First-principles data

We ran the Bethe-Salpeter equation (on r²SCAN's bands) on ThNF (space group R-3m) and found that its binding energy of the lowest singlet exciton by the Bethe-Salpeter equation is 0.521 eV and its height of the lowest singlet exciton above the lowest triplet is 49.5 meV. We ran r²SCAN+rVV10 on Pb<sub>2</sub>Ni<sub>5</sub>O<sub>12</sub> (space group No. 10) and found that its formation energy is -0.94 eV per atom. We ran r2SCAN on Co<sub>2</sub>MnCrO<sub>6</sub>(OH)<sub>2</sub> (space group No. 1) and found that its largest atomic moment is 2.43 μB, its magnetisation is 0.00 T and its lead of parallel spins over the best other order is -4 meV per magnetic atom. When Na<sub>2</sub>Si<sub>3</sub>O<sub>7</sub> (space group No. 36) is calculated with r2SCAN, the volume is 13.8 Å³ per atom.